CHC overlayer on TiN(100) with both N and Ti exposed, 1.07 nm² cell / optB88-vdW//rev-vdW-DF2 (remark: not checked against measurements; at best metastable in rev-vdW-DF2) / adlayer formation energy per adsorbate at 10.2/nm², with gaseous CH4 and H2 as reference states 4.45 eV
Al(CH3) overlayer on CoAl(110) with both Al and Co exposed, 0.91 nm² cell / rev-vdW-DF2 (remark: not checked against measurements; a forced packing, past saturation) / mean reaction energy per adsorbate for forming the adlayer from Al(s), CH4(g) and H2(g), at 9.9 nm⁻² -0.39 eV
an adlayer of atomic Pt on Si-terminated PtSi(011) (axes b < a < c), 1.58 nm² cell / rev-vdW-DF2 (remark: not checked against measurements; lies above a mixture of thinner and denser layers in rev-vdW-DF2) / average formation energy per adsorbed species at 2.5 per square nanometre, referred to solid platinum 0.22 eV
O-covered Ir(111) surface (atomic O adlayer), 1.03 nm² cell / optB88-vdW//rev-vdW-DF2 / adlayer formation energy per adsorbate at 13.6/nm², with gas-phase O2 as the reference state -1.30 eV